First-principles data

PBEsol gives TaSiC2 [P63mc] an electronic DOS g(EF) of 0.365 states/eV per atom. PBE predicts that the lanthanum nitride LaN [Fm3̄m, no. 225] (on the lattice of PrN) has an electronic DOS g(EF) of 0.272 states/eV per atom, a ⟨vF⟩ of 3.700 10⁵ m/s, a G_Hill of 75.71 GPa, an E_Hill of 200.9 GPa, a C11 of 335.5 GPa and a C12 of 122.3 GPa. PBE predicts that the lanthanum cobalt boride LaCo₂B₂ [I4/mmm, no. 139] has an electronic DOS g(EF) of 0.445 states/eV per atom. PBEsol predicts that L12 MnNi3 [Pm-3m] has an electronic DOS g(EF) of 1.057 states/eV per atom, a spin polarization near the Fermi level of 7.14 % and a maximum atom-resolved spin moment of 2.969 μB. Experiment gives it an ordered moment of 3.2 μB (for Mn, ordered alloy).